Computed values

CsRbIn$_2$Cl$_6$ (Cm); PET-OMAD-S+D3(BJ) (machine-learned potential); shear modulus (VRH average) 4.31 GPa; E$_{VRH}$ 11.35 GPa; Poisson's ratio (Voigt–Reuss–Hill average) 0.316; aggregate compressional wave velocity V$_P$ 2.182 km s⁻¹; speed of sound (shear waves, polycrystal) 1.133 km s⁻¹; Debye temperature from elastic constants 118.1 K